Calculated properties

TiNbSi₄(1 1 0) [F222, #22], film thickness 6.2 Å by DFT (PBE) => E_vac − E_F 4.2 eV
ThPd [Pnma], (001) surface, 14.5 Å film by DFT (PBEsol) => E_vac − E_F 3.2 eV
CsCl-type LiAg [Pm-3m], (110) surface, 8.8 Å film by DFT (PBE) => E_vac − E_F 3.4 eV
Hf₂NbN₃(0 0 1) [Immm, #71], film thickness 9.5 Å by revPBE => E_vac − E_F 2.8 eV
Co₂NiSi₆(1 0 0) [I4/mmm, #139], film thickness 3.8 Å by r2SCAN+rVV10 (remark: doubtful: the cell's symmetry or starting geometry may have kept it from a lower structure) => E_vac − E_F 4.9 eV
FeNiB2 [Amm2], (010) surface, 4.3 Å film by DFT (PBEsol) => E_vac − E_F 4.8 eV
ordered Hf₀.₅Ti₀.₅N(1 1 0) [P4/mmm, #123], film thickness 8.8 Å by DFT (LDA) => E_vac − E_F 2.7 eV
V₃CN₂(10-10) [P-3m1, #164], film thickness 5.1 Å by DFT (LDA) => E_vac − E_F 4.7 eV
ζ′-Ag₂Ga(10-10), film thickness 6.8 Å by DFT (PBE) => E_vac − E_F 4.5 eV
CoWP(0 1 0) [Pnma, #62], film thickness 5.6 Å by DFT (PBEsol) => E_vac − E_F 5.0 eV
orthorhombic NiGe(0 0 1), film thickness 11.5 Å by DFT (PBE) => E_vac − E_F 4.4 eV
Hf₂CN(1 1 0) [P4/mmm, #123], film thickness 4.5 Å by DFT (PBE) => E_vac − E_F 2.5 eV
Ta₂GaC, slab model of the (10-10) surface, thickness ≈ 8 Å, indices referred to the ordered cell, In substituted for the outermost Ga by DFT (PBEsol) => E_vac − E_F 4.3 eV
PbPd₂As₂(1 0 0) [P4/nmm, #129], film thickness 8.8 Å by DFT (PBEsol) => E_vac − E_F 4.7 eV
fcc Yb [Fm-3m], (001) surface, 5.4 Å film by DFT (r2SCAN) (remark: doubtful) => E_vac − E_F 2.4 eV; vs expt.: Yb (Fm-3m): work function = 2.6 eV (approximate value)
LaTe, slab model of the (001) surface, thickness of about 10 Å, with substitution of the outermost La by Ce by DFT (PBE) => E_vac − E_F 2.8 eV
RuIrSi₂, slab model of the (110) surface, thickness of about 15 Å, with substitution of the outermost Ru by Pd by DFT (PBEsol) => E_vac − E_F 4.8 eV
hcp Cu(0001) [P6₃/mmc, #194], film thickness 10.6 Å by PBE+D3(BJ) => E_vac − E_F 4.8 eV; vs expt.: Cu (Fm-3m): work function = 4.65 eV (clean metal electrode)
V₂Cl(0 0 1) [C222, #21], film thickness 17.2 Å by DFT (PBE) => E_vac − E_F 4.5 eV
InS(0 1 0) [Pnnm, #58], film thickness 21.4 Å by DFT (r2SCAN) => E_vac − E_F 4.6 eV
CaLaCd2, (110) film, about 11 Å thick, with Sc for the outermost Ca by DFT (PBE) => E_vac − E_F 2.7 eV
CoNiAl₂(0 0 1) [P2₁, #4], film thickness 9.1 Å by DFT (PBE) => E_vac − E_F 4.5 eV
ScNbSi₂(0 1 0) [Pmc2₁, #26], film thickness 10.4 Å by DFT (LDA) => E_vac − E_F 3.6 eV
ordered In₀.₅Ga₀.₅Se, point defect Pb_In in a sheet, 1/9 substitution by DFT (PBEsol) (remark: doubtful) => E_vac − E_F 4.8 eV